## Mo growth on Mo(110) by thermal ALD, half-cycle A: Mo(CH2CHCH2)4, half-cycle B: N2O, doses: 10 Pa for 2 s then 100 Pa for 10 s, with 5 s purges
a mean-field microkinetic model on rev-vdW-DF2 (worse than guessing on published processes) results
remark: this model missed its lab check; the precursor already loosens a ligand as it lands; the model has no sink for the precursor's carbon, so any that stays limits growth; saturation is unsure, as dense layers rebuild the surface; no growth of Mo, with solid MoO2 favoured; that may be false, as this functional puts deposition too far uphill
net growth per cycle of molybdenum at a deposition temperature of 100 °C: 0.00 atoms/nm²
net growth per cycle of molybdenum at a deposition temperature of 200 °C: 0.00 atoms/nm²
net growth per cycle of molybdenum at a deposition temperature of 300 °C: 0.00 atoms/nm²

## thermal ALD of Mo3Si on Si-terminated Mo3Si(110) from MoF6, then SiHCl3, then H2, doses: 10 Pa for 2 s then 100 Pa for 10 s then 100 Pa for 10 s, with 5 s purges
a mean-field microkinetic model on r2SCAN+rVV10//rev-vdW-DF2 (worse than guessing on published processes) results
remark: this model missed its lab check; some by-products' volatility is assumed; saturation is unsure, as dense layers rebuild the surface; self-limited growth, off the film's composition; the amount may depend on the film's assumed reach
net growth per cycle of molybdenum at a deposition temperature of 300 °C: 5.4 atoms/nm²
net growth per cycle of silicon at a deposition temperature of 300 °C: 11 atoms/nm²
net growth per cycle of molybdenum at a deposition temperature of 400 °C: 8.0 atoms/nm²
net growth per cycle of silicon at a deposition temperature of 400 °C: 16 atoms/nm²